formula, case, functional, remark, relative energy with respect to the wurtzite phase [meV per formula unit]
layered hexagonal (held flat) GaN with Sr on 8.33% of the cation sites and Zr on 8.33% of the cation sites, "stress-free, one quasi-random Ga40Sr4Zr4N48 cell", LDA, not checked against measurements, 366.3
"zinc and zirconium co-doped zinc blende AlN, 8.33 at.% Zn and 8.33 at.% Zr on the cation sublattice", "stress-free, one quasi-random Al40Zn4Zr4N48 cell", HSE06 on r²SCAN+rVV10 geometries, not checked against measurements, 45.8